Computed values

KNdSiS4 (P2_1, monoclinic) was studied in r2SCAN+rVV10, where its phonon free energy Fph(50 K) equals 41 meV per atom, its phonon free energy Fph(100 K) equals 37 meV per atom, its phonon free energy Fph(200 K) equals 20 meV per atom, its phonon free energy Fph(298 K) equals -7 meV per atom, its phonon free energy Fph(600 K) equals -130 meV per atom and its phonon free energy Fph(1000 K) equals -352 meV per atom.
MgAuF5 (P-1, triclinic) was studied in r2SCAN, where its phonon free energy Fph(50 K) equals 54 meV per atom, its phonon free energy Fph(100 K) equals 52 meV per atom, its phonon free energy Fph(200 K) equals 38 meV per atom, its phonon free energy Fph(298 K) equals 16 meV per atom, its phonon free energy Fph(600 K) equals -89 meV per atom and its phonon free energy Fph(1000 K) equals -284 meV per atom.
Within r2SCAN, SrB2S4 (R-3, rhombohedral) is found to have a phonon free energy Fph(50 K) of 64 meV per atom, a phonon free energy Fph(100 K) of 60 meV per atom, a phonon free energy Fph(200 K) of 44 meV per atom, a phonon free energy Fph(298 K) of 21 meV per atom, a phonon free energy Fph(600 K) of -88 meV per atom and a phonon free energy Fph(1000 K) of -286 meV per atom.
Zn2VO(PO4)2 (I4cm, tetragonal) was studied in r2SCAN+U, where its phonon free energy Fph(50 K) equals 86 meV per atom, its phonon free energy Fph(100 K) equals 84 meV per atom, its phonon free energy Fph(200 K) equals 75 meV per atom, its phonon free energy Fph(298 K) equals 59 meV per atom, its phonon free energy Fph(600 K) equals -22 meV per atom and its phonon free energy Fph(1000 K) equals -182 meV per atom.